In3Al2N4Sb (R3m) (at 4.5 GPa) was studied in HSE06, where its density of electronic states g(E) within roughly 0.2 eV on either side of the Fermi level equals 0.083 states/eV per atom.
Within PBEsol, AlB2 (P6/mmm) (+1.2% shear strain between [11-20] and [1-100]) is found to have a density of electronic states g(E) within roughly 0.2 eV on either side of the Fermi level of 0.124 states/eV per atom, a strain energy per atom of 0.954 meV/atom and a shearing stress of 2.937 GPa.
Within LDA+U, LiRuPb2O6 (I4/m, No. 87) is found to have a density of electronic states g(E) within roughly 0.2 eV on either side of the Fermi level of 0.345 states/eV per atom.
Within mBEEF, Mo3Al2 (P4/mbm, No. 127) is found to have a density of electronic states g(E) within roughly 0.2 eV on either side of the Fermi level of 0.745 states/eV per atom.
ZrPdAgTl (F-43m, No. 216) was studied in LDA, where its density of electronic states g(E) within roughly 0.2 eV on either side of the Fermi level equals 0.399 states/eV per atom and its average Fermi velocity equals 5.162 10⁵ m/s.
Within r²SCAN, CrFe5Pd2 (I4/mmm, No. 139) (using the CrFe5Cu2 cell parameters) (remark: doubtful) is found to have a density of electronic states g(E) within roughly 0.2 eV on either side of the Fermi level of 0.717 states/eV per atom, a near-EF spin polarization of -43.15 %, a largest on-site spin moment of 3.091 Bohr magnetons and an atomic orbital magnetic moment (most magnetic element) of 0.054 Bohr magnetons.
Fe4Pt4Ni (I4/mmm) (at 8 GPa) was studied in PBEsol, where its density of electronic states g(E) within roughly 0.2 eV on either side of the Fermi level equals 1.036 states/eV per atom, its near-EF spin polarization equals -43.22 % and its largest on-site spin moment equals 2.800 Bohr magnetons.
ReB3 (R-3m, No. 166) ((0001) plane strained biaxially by -3%) was studied in r²SCAN, where its density of electronic states g(E) within roughly 0.2 eV on either side of the Fermi level equals 0.258 states/eV per atom and its direction-averaged in-plane stress σip (positive for tension) equals -18.37 GPa.